Simulation summary

wurtzite AlN with Zn on 4.17% of the cation sites and Sn on 4.17% of the cation sites, stress-free, one quasi-random Al44Zn2Sn2N48 cell by r²SCAN+rVV10 (remark: this method missed its lab check) => electromechanical coupling kt² 6.6 %
bare Mo(110), reaction Ru(tmm)(CO)3 → C7H5O3Ru* + H* (by C-H scission; Ru(tmm)(CO)3 = tricarbonyl(trimethylenemethane)ruthenium) at a full inhibitor layer of (dimethylamino)trimethylsilane (bound by SiMe3(NMe2) → SiC5H14N* + ½ H2; 2.0 per nm²), 1.54 nm² cell, gas at 10 Pa by transition-state theory on rev-vdW-DF2//r²SCAN+rVV10 (remark: not checked against measurements; from a constrained structure, not a true saddle; its electronic state is in doubt; the top may be a constrained point on the way into the layer; with estimated vibrations) => log10 of the net rate per site in s⁻¹, ignoring competing reactions (150 °C) -7.3, log10 of the net rate per site in s⁻¹, ignoring competing reactions (250 °C) -6.2, log10 of the net rate per site in s⁻¹, ignoring competing reactions (350 °C) -5.4
gas-phase ion-pair formation e⁻ + Si(NMe2)(OMe)2 → Si(OMe)2⁺ + NMe2⁻ + e⁻ by B2GP-PLYP-D3(BJ)//ωB97X-D3(BJ) (remark: not checked against measurements) => thermochemical threshold energy at 0 K 9.92 eV
amorphous indium-gallium oxide (2:1 In:Ga), O atom (bonded to 4 In; 3.51 Å from the defect) at an O vacancy (charge 0; the missing O was bonded to 2 In and 1 Ga; nearest metals In at 1.7 Å, In at 1.7 Å, Ga at 2.6 Å, Ga at 3.1 Å and Ga at 3.3 Å) by HSE06 on r²SCAN geometries (remark: such values missed their lab check; a learned potential made the glass; it may ionize in a larger cell) => quadrupole coupling C_Q of ¹⁷O -2.16 MHz